Calculated properties

[TASK] KAuSe (Pnma): mean electron effective mass = 0.53 m_e